Calculated properties

At the PBEsol level, the point defect V$_\text{Pd}^{0}$ (site 2 of 2) in Pd$_{4}$GeSe$_{8}$ [R$\bar{3}$m, #166] (26 atoms per supercell, pure elements as reference) shows a defect formation enthalpy ΔH$_{f}$ of 2.52 eV. According to r2SCAN, the point defect V$_\text{Ti}^{0}$ (site 2 of 4) in Ti$_{6}$InBi [Amm2, #38] (32 atoms per supercell, pure elements as reference) has a defect formation enthalpy ΔH$_{f}$ of 1.36 eV. According to PBEsol, the point defect V$_\text{S}^{0}$ (site 1 of 2) in Cd$_{3}$STe$_{2}$ [P3m1, #156] (48 atoms per supercell, pure elements as reference) has a defect formation enthalpy ΔH$_{f}$ of 2.47 eV. At the vdW-DF2 level, the point defect V$_\text{P}^{0}$ (site 1 of 4) in InAl$_{2}$P$_{3}$ [R3, #146] (48 atoms per supercell, pure elements as reference) (remark: doubtful: it includes the strain energy of another functional's geometry) shows a defect formation enthalpy ΔH$_{f}$ of 4.68 eV. At the PBEsol level, the point defect V$_\text{Ta}^{0}$ (next to 4 Al and 8 Ta) in Ta$_{2}$Al [I4$_{1}$/amd, #141] (Al-rich limit, 24-atom supercell) shows a defect formation enthalpy ΔH$_{f}$ of 2.49 eV. At the r2SCAN level, the point defect V$_\text{Sn}^{0}$ (site 4 of 4) in Sn$_{2}$Ge$_{3}$ [Cm, #8] (Sn-rich limit, 30-atom supercell) shows a defect formation enthalpy ΔH$_{f}$ of 2.88 eV. At the SOGGA level, the point defect V$_\text{Zr}^{0}$ (site 2 of 2) in HfZr$_{2}$PtTe$_{8}$ [P3m1, #156] (36 atoms per supercell, pure elements as reference) (remark: doubtful: it includes the strain energy of another functional's geometry) shows a defect formation enthalpy ΔH$_{f}$ of 4.80 eV. At the r²SCAN+SOC level, a neutral H interstitial in Mo2CSi [P-6m2] (36-atom cell, from the pure elements) shows a defect formation enthalpy ΔH$_{f}$ of 0.26 eV. At the optB88-vdW level, a neutral S vacancy (site 1 of 4) in KV5S8 [C2/m] (28-atom cell, from the pure elements) (remark: doubtful: it includes the strain energy of another functional's geometry) shows a defect formation enthalpy ΔH$_{f}$ of 3.40 eV. According to MACE-MPA-0 (machine-learned potential), the point defect V$_\text{Pd}^{0}$ in Cs$_{2}$PdH$_{2}$ [I4/mmm, #139] (25 atoms per supercell, pure elements as reference) has a defect formation enthalpy ΔH$_{f}$ of 0.77 eV. According to PBEsol, the point defect V$_\text{Te}^{0}$ (site 1 of 4) in Ge$_{3}$STe$_{2}$ [P1, #1] (48 atoms per supercell, pure elements as reference) has a defect formation enthalpy ΔH$_{f}$ of 1.25 eV. At the vdW-DF-cx level, the point defect V$_\text{Li}^{0}$ in Li$_{2}$CaGe [Fm$\bar{3}$m, #225] (64 atoms per supercell, pure elements as reference) (remark: doubtful: it includes the strain energy of another functional's geometry) shows a defect formation enthalpy ΔH$_{f}$ of -0.26 eV. At the PBEsol level, a neutral P vacancy (site 4 of 4) in In4P2AsSb [Pm] (32-atom cell, from the pure elements) shows a defect formation enthalpy ΔH$_{f}$ of 2.07 eV. According to r²SCAN+rVV10, the point defect Vac$_\text{Te}^{0}$ (next to 1 Mo and 2 V) in Mo$_{3}$VS$_{4}$Te$_{4}$ [Imm2, #44] (24 atoms per supercell, pure elements as reference) (remark: doubtful: it includes the strain energy of another functional's geometry) has a defect formation enthalpy ΔH$_{f}$ of 2.13 eV. At the MACE-MPA-0+D3(BJ) (machine-learned potential) level, a neutral In vacancy (site 4 of 8) in In8Te2Se3S3 [Pm] (32-atom cell, from the pure elements) shows a defect formation enthalpy ΔH$_{f}$ of 1.91 eV. According to SevenNet-l3i5 (machine-learned potential), the point defect H$_\text{i}^{0}$ in PdZn$_{2}$F$_{6}$ [P$\bar{3}$1m, #162] (27 atoms per supercell, pure elements as reference) has a defect formation enthalpy ΔH$_{f}$ of -0.42 eV. According to PET-OMat-S+D3(BJ) (machine-learned potential), the point defect V$_\text{Ca}^{0}$ in PbFCl-type calcium hydride chloride (48 atoms per supercell, pure elements as reference) has a defect formation enthalpy ΔH$_{f}$ of 5.70 eV. According to PET-OMat-S (machine-learned potential), the point defect Te$_\text{Zn}^{0}$ (next to 2 S and 2 Te) in Zn$_{3}$STe$_{2}$ [C222, #21] (24 atoms per supercell, pure elements as reference) has a defect formation enthalpy ΔH$_{f}$ of 2.09 eV. According to r²SCAN+rVV10+SOC, a neutral H interstitial in Zr2Ta2WC5 [C2/m] (30-atom cell, from the pure elements) (remark: doubtful: it includes the strain energy of another functional's geometry) has a defect formation enthalpy ΔH$_{f}$ of 1.53 eV. According to HSE06, a neutral H interstitial in La3GaO [P4/mmm] (25-atom cell, from the pure elements) (remark: doubtful: it includes the strain energy of another functional's geometry) has a defect formation enthalpy ΔH$_{f}$ of -0.62 eV. At the r2SCAN level, the point defect V$_\text{Zr}^{0}$ in LaZrTe$_{3}$ [C2/m, #12] (30 atoms per supercell, pure elements as reference) shows a defect formation enthalpy ΔH$_{f}$ of 1.92 eV. At the r2SCAN level, a neutral Pt vacancy in MgPt4PdSb [P4/mmm] (28-atom cell, from the pure elements) shows a defect formation enthalpy ΔH$_{f}$ of 1.41 eV. According to r2SCAN, the point defect Zr$_\text{Pd}^{0}$ (site 4 of 4) in Zr$_{2}$Pd$_{9}$Ge [P4/mmm, #123] (24 atoms per supercell, pure elements as reference) has a defect formation enthalpy ΔH$_{f}$ of 0.34 eV. At the LDA level, a neutral Fe vacancy in Fe4AlSi3 [P4/mmm] (32-atom cell, from the pure elements) (remark: doubtful: it includes the strain energy of another functional's geometry) shows a defect formation enthalpy ΔH$_{f}$ of 1.90 eV. At the PET-OMat-S (machine-learned potential) level, the point defect V$_\text{Cr}^{0}$ in Rb$_{2}$CrH$_{5}$ [P4/mmm, #123] (32 atoms per supercell, pure elements as reference) (remark: not the ground state) shows a defect formation enthalpy ΔH$_{f}$ of 0.29 eV. According to r2SCAN, the point defect V$_\text{O}^{0}$ (site 1 of 3) in langasite Ba$_{3}$Fe$_{3}$Si$_{2}$TaO$_{14}$ (46 atoms per supercell, pure elements as reference) (remark: not the ground state) has a defect formation enthalpy ΔH$_{f}$ of 5.77 eV. At the HSE06 level, the point defect V$_\text{Al}^{0}$ (site 1 of 3) in CoPtNi$_{3}$Al$_{3}$ [Pm, #6] (24 atoms per supercell, pure elements as reference) (remark: doubtful: it includes the strain energy of another functional's geometry) shows a defect formation enthalpy ΔH$_{f}$ of 3.18 eV. At the r²SCAN+SOC level, a neutral Ta vacancy (site 1 of 2) in HfTa4VC4 [P2/m] (30-atom cell, from the pure elements) (remark: doubtful: it includes the strain energy of another functional's geometry) shows a defect formation enthalpy ΔH$_{f}$ of 5.56 eV. According to r²SCAN+D3(BJ), the point defect Be$_\text{As}^{0}$ in K$_{4}$BeAs$_{2}$ [R$\bar{3}$m, #166] (49 atoms per supercell, pure elements as reference) (remark: doubtful: it includes the strain energy of another functional's geometry) has a defect formation enthalpy ΔH$_{f}$ of 4.84 eV. At the HSE06 level, the point defect V$_\text{Ir}^{0}$ in IrPdZnSn [I$\bar{4}$m2, #119] (32 atoms per supercell, pure elements as reference) (remark: doubtful: it includes the strain energy of another functional's geometry) shows a defect formation enthalpy ΔH$_{f}$ of 0.93 eV. At the HSE06 level, the point defect Ta$_\text{Mo}^{0}$ in Ta$_{2}$Mo [P$\bar{3}$m1, #164] (Ta-rich limit, 36-atom supercell) (remark: doubtful: it includes the strain energy of another functional's geometry) shows a defect formation enthalpy ΔH$_{f}$ of -0.14 eV. According to LAK, the point defect H$_\text{i}^{0}$ in MgGa$_{12}$ [Im$\bar{3}$, #204] (Mg-rich limit, 26-atom supercell) (remark: doubtful: it includes the strain energy of another functional's geometry) has a defect formation enthalpy ΔH$_{f}$ of 1.16 eV.